* BeO (beryllia), In–vacancy pair moving on the Be sublattice, wurtzite, q=-1: RPA+ on r2SCAN's orbitals (remark: this method missed its lab check) (0 0 1) in-plane migration barrier 2.19 eV
* GeO2 (germanium oxide) (space group P3_121, #152), S_{i} migration, α-quartz, q=+2: r2SCAN meta-GGA energy barrier for three-dimensional migration 1.19 eV
* ZnTe, Ge migration by the interstitial mechanism, zinc-blende, charge 0: RPA+ on HSE06's orbitals (remark: The lowest form's or the saddle's largest moves, in the smaller cell and then in HSE06, add up to over 0.8 Å, so HSE06's value is less sure; this method missed its lab check) migration barrier in all three dimensions 0.46 eV
* Al2O3 (aluminium oxide), Si–vacancy pair moving on the Al sublattice, θ-phase, q=-2: HSE06 hybrid DFT (remark: this method missed its lab check) migration energy Em parallel to [0 1 0] 3.54 eV